crystal, symmetry, system, functional, remark, result
As in place of one Rh atom 0.5 Å below the Si-terminated MnP-type RhSi(011) surface, -, "axes b < a < c, As relaxes off the site", BEEF-vdW on rescaled rev-vdW-DF2 geometries, "the same calculation in rev-vdW-DF2 missed its lab check on pure metals; metastable, as the impurity lies lower away from the site", E_form(As_Rh) with respect to AsH3(g) − 3/2 H2(g) and solid Rh 1.00 eV
B1 tantalum monocarbide, -, -, r²SCAN, not checked against measurements, Ta s contribution to the projected density of states at the Fermi level 1 %; Ta d-orbital share of the PDOS at EF 73 %; C s contribution to the projected density of states at the Fermi level 2 %; C-p fraction of the projected DOS at the Fermi energy 24 %
reaction Ru(C6H6)(chd)* → Ru(cyclo[CCHCHCHCHCH])(chd)* + H* on Ru(0001) precovered with 7.5 O per nm², -, "1.59 nm² cell, chd: 1,3-cyclohexadiene", rev-vdW-DF2, "this method missed its lab check on clean surfaces' barriers; the barrier may be too high, as the path starts above the reactants' lowest state; any barrier to entering the layer is left out", "transition-state level on the energy profile, with the gas-phase reactant as zero -0.51 eV"
B-doped orthorhombic Pbcn HfO2 with 12.5% of cation sites doped and charge-compensating O vacancies on 3.12% of O sites, -, "stress-free, one quasi-random Hf28B4O62 cell", r2SCAN+rVV10, not checked against measurements, energy relative to the polar orthorhombic Pca2_1 phase 95.3 meV per formula unit
OH-terminated α-cristobalite SiO2(101) bearing 4.9 single Si–OH groups per square nanometer, -, "Si atom (in C4H12NOSi; bonded to O, N and C, and to O of the surface) of the adsorbed product of the step O-SiMe2(NMe2)* + N2O → O-SiMe(NMe2)(OMe)* + N2 (earlier: SiMe2(NMe2)2 binds at O-H and loses NMe2 as HNMe2), coverage 0.61 per nm²", HSE06 ΔSCF on r2SCAN+rVV10 geometries, not checked against measurements; the product may have lower forms, Si 2p3/2 core-level shift relative to Si bonded to 2 N and 2 C in gas-phase SiMe2(NMe2)2 1.78 eV
clean GaAs(110) surface, -, "neutral C atom on As's site, 1.35 nm² cell", r2SCAN+rVV10, -, average bond length between C in the outermost atomic layer and its host neighbors 1.98 Å; mean distance from C in the second atomic layer to its bonded host neighbours 2.02 Å; average carbon–host bond length (carbon in the third atomic layer) 2.04 Å; mean length of the C atom's bonds to the host (in the fourth atomic layer) 2.04 Å; mean C-host bond distance (C in the 6th atomic layer) 2.04 Å
a-In–Ga–Zn–O with cation ratio In:Ga:Zn = 4:1:1, -, "O atom (neighbours Ga at 1.90 Å (which has 5 O), In at 2.12 Å (5 O), In at 2.17 Å (5 O), In at 2.35 Å (5 O); 3.16 Å from the defect) at an O vacancy (charge +2; the missing O was bonded to 2 In and 2 Zn; nearest metals In at 2.0 Å, Zn at 2.4 Å, In at 2.7 Å, Zn at 2.8 Å and In at 3.4 Å)", LAK on r2SCAN geometries, such values missed their lab check; a learned potential made the glass; includes a lasting rearrangement of the glass, ¹⁷O quadrupolar coupling constant C_Q 2.51 MHz; quadrupolar asymmetry 0.29
interstitial Cu at the Σ5 (310)[001] symmetric tilt grain boundary in diamond-cubic Si, -, "charge 0, one solute atom per 0.94 nm²", r²SCAN, not checked against measurements, "segregation energy at the most stable site, relative to an interstitial site in bulk Si (negative = favorable segregation) -0.37 eV"
transition structure for IrHCl2(CO)3 formation from IrCl(CO)3 and HCl by gas-phase oxidative addition, -, singlet path, ωB97X-D3(BJ), -, unsigned imaginary frequency νi 682 1/cm; net Hirshfeld charge on the first reactant moiety 0.16 e
CH2CHCHCHO on Rh(211), -, -, r2SCAN+rVV10//rev-vdW-DF2, the same calculation in rev-vdW-DF2 missed its lab check; the slab's lower magnetic state isn't used, "formation energy relative to CH4(g), H2O(g) and H2(g) 2.81 eV"
an isolated pair of neutral Ne and K atoms, -, "lowest electronic state found, relative to the separate atoms", scalar-relativistic ωB97M-V, not checked against measurements, pair potential V(r) at r = 2.6 Å 0.134 eV; pair potential V(r) at r = 2.8 Å 0.085 eV; pair potential V(r) at r = 3 Å 0.060 eV
RhAl (rhodium aluminide), Pm-3m, "free-standing [110] NW (diameter 0.8 nm), 16 atoms per repeat, as Al8Rh8", RPBE on rescaled r2SCAN geometries, this method missed its lab check on elements' work functions, work function Φ 4.15 eV